compound	symmetry	method	computed band gap [eV]
Cu$_2$MgSiSeS$_3$	#8	r2SCAN+rVV10	1.90
BaSr$_2$(PO$_4$)$_2$	#166	r2SCAN0	8.72